HSE06 hybrid DFT predicts that Mo substituting for Ta in Ta4V3Rh (P4/mmm) (1 in 16) (remark: doubtful: it includes the strain energy of another functional's geometry) has a substitution energy E_sub of 0.07 eV. r2SCAN meta-GGA predicts that the ordered PbS₀.₅Se₀.₅ (010) surface (Fmmm) (15.0 Å slab) has an IP of 4.56 eV. HSEsol gives the (311) surface of L12 Pt3Ag (Pm-3m) (7.1 Å film) (remark: doubtful) an average DOS within approximately ±0.2 eV of the Fermi level of 0.720 states/eV per atom. PBEsol+DMFT predicts that the (001) surface of CaNi2In2 (C2/m) (9.7 Å film) has a calculated band-gap energy of 0.00 eV.